{"compound": "ErCo(CN)6·4H2O", "space_group": "Cmcm", "method": "r2SCAN+rVV10", "field gradient Vzz (Co) [×10²¹ V/m²]": 0.33, "field gradient's asymmetry (Co)": 0.44, "quadrupole coupling size (Co) [MHz]": 3.31, "highest NQR line (Co) [MHz]": 0.695}
{"compound": "BeCu2SiTe4", "space_group": "I-42m", "method": "r2SCAN+rVV10", "field gradient Vzz (Cu) [×10²¹ V/m²]": -1.41, "field gradient's asymmetry (Cu)": 0.00, "quadrupole coupling size (Cu) [MHz]": 7.51, "highest NQR line (Cu) [MHz]": 3.75, "field gradient Vzz (Be) [×10²¹ V/m²]": 0.049, "field gradient's asymmetry (Be)": 0.00}
{"compound": "HgNaRbI4", "space_group": "P21/m", "method": "r2SCAN+rVV10", "field gradient Vzz (Rb) [×10²¹ V/m²]": -2.02, "field gradient's asymmetry (Rb)": 0.23, "quadrupole coupling size (Rb) [MHz]": 6.51, "highest NQR line (Rb) [MHz]": 3.29, "field gradient Vzz (Na) [×10²¹ V/m²]": -0.64, "field gradient's asymmetry (Na)": 0.24}
{"compound": "Ca2PdCu3As4", "space_group": "P-4m2", "method": "r²SCAN", "field gradient Vzz (Ca) [×10²¹ V/m²]": 0.37, "field gradient's asymmetry (Ca)": 0.83, "quadrupole coupling size (Ca) [MHz]": 0.365, "highest NQR line (Ca) [MHz]": 0.073}
{"compound": "Rb2Co2PtS4", "space_group": "Fmmm", "method": "r²SCAN", "field gradient Vzz (Rb) [×10²¹ V/m²]": -3.02, "field gradient's asymmetry (Rb)": 0.06, "quadrupole coupling size (Rb) [MHz]": 9.76, "highest NQR line (Rb) [MHz]": 4.88, "field gradient Vzz (Co) [×10²¹ V/m²]": 11.3, "field gradient's asymmetry (Co)": 0.42}
{"compound": "Sr4Au3Al", "space_group": "Pmm2", "method": "r²SCAN", "field gradient Vzz (Al) [×10²¹ V/m²]": 2.18, "field gradient's asymmetry (Al)": 0.69, "quadrupole coupling size (Al) [MHz]": 7.72, "highest NQR line (Al) [MHz]": 2.15}
{"compound": "InNb3P6O24", "space_group": "R3", "method": "r²SCAN", "field gradient Vzz (In) [×10²¹ V/m²]": 1.05, "field gradient's asymmetry (In)": 0.00, "quadrupole coupling size (In) [MHz]": 19.6, "highest NQR line (In) [MHz]": 3.27}
{"compound": "CuSmSb2", "space_group": "P4/nmm", "method": "r²SCAN", "field gradient Vzz (Cu) [×10²¹ V/m²]": 0.01}
{"compound": "RaCuFeCmO5", "space_group": "P4mm", "method": "r2SCAN+U", "field gradient Vzz (Ra) [×10²¹ V/m²]": 19.1, "field gradient's asymmetry (Ra)": 0.03, "field gradient Vzz (Cu) [×10²¹ V/m²]": -9.94, "field gradient's asymmetry (Cu)": 0.00, "quadrupole coupling size (Cu) [MHz]": 52.9, "highest NQR line (Cu) [MHz]": 26.4}
{"compound": "PdBaSb2", "space_group": "Cmcm", "method": "r2SCAN+rVV10", "field gradient Vzz (Ba) [×10²¹ V/m²]": 1.16, "field gradient's asymmetry (Ba)": 0.09, "quadrupole coupling size (Ba) [MHz]": 6.62, "highest NQR line (Ba) [MHz]": 3.31}
{"compound": "Pd3Cr", "space_group": "I4/mmm", "method": "r²SCAN", "field gradient Vzz (Cr) [×10²¹ V/m²]": -0.93, "field gradient's asymmetry (Cr)": 0.31, "quadrupole coupling size (Cr) [MHz]": 3.36, "highest NQR line (Cr) [MHz]": 1.71}
{"compound": "C14H12BBrN2O2", "space_group": "C2/m", "method": "r2SCAN+rVV10", "field gradient Vzz (B) [×10²¹ V/m²]": 2.98, "field gradient's asymmetry (B)": 0.33, "quadrupole coupling size (B) [MHz]": 2.93, "highest NQR line (B) [MHz]": 1.49, "field gradient Vzz (O) [×10²¹ V/m²]": 9.40, "field gradient's asymmetry (O)": 0.09}